Computed values

According to DFT (r2SCAN), a Ga atom (bonded to 5 O at 1.83 to 2.06 Å) in amorphous InGaZnO₄ cooled from the melt at 3 K/ps (defect-free, quenched sample 4) (remark: such values missed their lab check; a learned potential made the glass) has a quadrupole coupling C_Q of ⁷¹Ga of 20.9 MHz and a field-gradient asymmetry η of 0.33.

According to LAK on r2SCAN geometries, a Ga atom (bonded to 4 O at 1.81 to 1.87 Å) (the higher in coupling of 2 such) in amorphous indium gallium zinc oxide with an atomic ratio of In:Ga:Zn = 2:2:1 (defect-free, quenched sample 3) (remark: such values missed their lab check; a learned potential made the glass) has a quadrupole coupling C_Q of ⁷¹Ga of -13.7 MHz.